Simulation summary

An O atom (bonded to 1 Ga and 3 Zn; 3.56 Å from the defect) at interstitial H (charge +1; as a hydroxyl; nearest metals In at 2.7 Å, Zn at 2.8 Å, In at 2.8 Å, In at 3.1 Å and In at 3.1 Å) in amorphous InGaZnO4 (cooled at 270 K/ps) was studied in LAK on r²SCAN geometries (remark: such values missed their lab check; a learned potential made the glass; includes a lasting rearrangement of the glass; the sign means little, as η is near 1), where its C_Q (e²qQ/h) of ¹⁷O equals 2.19 MHz.